Calculated properties

formula; case; functional; electron affinity [eV]
NiTiGe; (110)-oriented film, about 8 Å thick (on the ordered crystal's own axes); rMS-RPBEl; 3.82